DFT results

crystal & space group & theory & remark & alloy formation enthalpy from the R$\bar{3}$ parent compounds Pt$_{3}$Se$_{8}$ and Pt$_{3}$S$_{8}$ [meV/atom] \\
\hline
Pt3Se4S4 & R3 & GGA-PBEsol & doubtful: the cell and its end members may not have kept one structure & 33.85 \\
Pt$_{3}$Se$_{2}$S$_{6}$ & P1 & HSE06 hybrid DFT & doubtful: the cell and its end members may not have kept one structure & 7.499 \\